Calculated properties

Within AM05, the neutral point defect Mo_Te in trigonal MoSTe (P-3m1, #164) (+3% biaxial epitaxial strain on (0001) (ordered-phase indexing), 24-atom simulation cell) (remark: doubtful) is found to have a net spin magnetization integrated over the cell of 2.001 μ_B.

Within DFT (PBEsol), orthorhombic GaAlBiAs (I2_12_12_1, #24) is found to have a formation energy from the elements of -0.13 eV per atom.

Within PET-OMAD-S (machine-learned potential), the monoclinic ordered Zr0.5Ti0.5Si(100) surface (P2_1/m, #11) (15.4 Å thick film) is found to have a γ_surf of 1.88 J/m².

Within DFT (PBEsol), the monoclinic HfTa2Nb2C5(010) surface (Cm, #8) (6.7 Å thick film) is found to have an electronic DOS in a window of about ±0.2 eV centered on the Fermi energy of 0.301 states/eV per atom.

Within DFT (PBEsol), cubic ordered Zn0.75Cd0.25O (Pm-3m, #221) is found to have a volume of 10.6 Å^3/atom.

The point defect Si_C (site 4 of 4) in rhombohedral Ta6NbC7 (R-3m, #166) (4.76% Si doping) was studied in DFT (PBEsol), where its electronic DOS in a window of about ±0.4 eV centered on the Fermi energy equals 0.329 states/eV per atom.

The point defect Si_As in cubic Ag3AsS4 (P-43m, #215) (1 out of 4) was studied in PET-MAD-S 1.6 (machine-learned potential), where its ΔE_sub equals -2.10 eV.

Within DFT (PBEsol), Mg2Hg2SeS3 (Fmm2) is found to have a longitudinal sound velocity v_l (polycrystalline) of 3.844 km/s, a polycrystalline shear wave velocity of 1.750 km/s and a θ_D from elastic constants of 201.5 K.